At the PBEsol level, Se substituting for O in BaBi2O6 (P-31m) (1 in 18) shows a ΔE_sub of 2.05 eV. At the HSE12s level, a neutral Ru vacancy in a sheet of Ag2RuBr6 (36-atom cell) shows a highest spin moment of any atom of 1.456 μ_B. According to LAK, a P_Te center (4-fold site) in AgPt4Te8 (I-4m2) (1 out of 16) has a density of states within about 0.4 eV of the Fermi energy of 0.316 states/eV per atom. At the optPBE-vdW level, a (100)-oriented surface of AlIr2Mg2 (Immm) (5.8 Å thick film) shows a work function φ of 4.71 eV. At the HISS level, alpha-AlH4Na shows a calculated energy band gap of 6.36 eV. At the LDA level, Ag4Se5Sn (I4/m) shows a density of states within about 0.2 eV of the Fermi energy of 0.391 states/eV per atom. According to r2SCAN, a (100)-oriented surface of Pt5Rh (Cmmm) (7.8 Å thick film) has a surface energy σ of 2.12 J/m^2. According to HISS, a thin film exposing the (110) face of Pt5Ta (thickness ≈ 14 Å, indexed as {311} in the underlying cubic cell, Rh substituted for the outermost Pt) has a calculated energy band gap of 0.00 eV. According to r2SCAN, SiC3O8 (C2) has a V/N of 10.0 A^3/atom. At the PBEsol level, a F_O center in MnO6PbTe (P312) (5.56% F-doped) (remark: not the ground state) shows a net spin magnetic moment per cell of 10 μ_B and a highest spin moment of any atom of 3.240 μ_B. At the PBEsol level, an As_i^0 center in As5Ca8Se (I-4) (28-atom host supercell) shows a density of states within about 0.4 eV of the Fermi energy of 0.225 states/eV per atom. At the PBEsol level, the (110) surface of BNbO4 (F-43m) (8.1 Å film) shows a surface energy σ of 2.09 J/m^2.